DFT results

When ordered W₀.₅Mo₀.₅Te₂ (P-6m2) (+1.5% (0001) biaxial strain) is calculated with mBJ, the calculated band-gap energy is 0.74 eV.